Calculated properties

With r2SCAN meta-GGA, we obtain for the point defect Vac_In^{0} (site 1 of 8) in a sheet of In8TeS2Se5 (32-atom cell) (remark: doubtful) a work function φ of 5.62 eV. Calculations on Y4CN (110) (Imma) (7.5 Å film) with GGA-PBEsol yield a work function φ of 2.70 eV. Calculations on the (010) surface of Y2GeAs (Cmcm) (11.1 Å film) with mBEEF yield a work function φ of 3.93 eV. With GGA-PBEsol, we obtain for NiPuC2 (010) (Amm2) (9.0 Å film) a work function φ of 3.82 eV. Calculations on the (10-10) surface of Y3PtAl3Ge2 (P-62m) (12.0 Å film) with HISS+SOC yield a work function φ of 3.06 eV. With r2SCAN meta-GGA, we obtain for ordered Sr0.5Ca0.5Si2 (100) (I-4m2) (4.3 Å film) a work function φ of 3.19 eV. With BEEF-vdW, we obtain for GaPtZrLi (110) (F-43m) (4.4 Å film) a work function φ of 3.43 eV. Calculations on NiRh5 (110) (P4/mmm) (5.7 Å film) with vdW-DF2 yield a work function φ of 5.01 eV. With DFT-LDA, we obtain for Cd3Zr (111) (Pm-3m) (12.5 Å film) a work function φ of 3.97 eV. With MS1, we obtain for the (001) facet of Rb (elemental rubidium) (I4/mmm) (16.0 Å film) a work function φ of 2.04 eV. Experiment gives Rb (bcc, Im-3m) a work function of 2.16 eV (polycrystal, photoelectric). With GGA-PBEsol, we obtain for Pt2V3Nb3 (10-10) (R32) (10.1 Å film) a work function φ of 4.20 eV. With HSEsol, we obtain for Zn5Rh2La (010) (Immm) (3.7 Å film) a work function φ of 3.89 eV.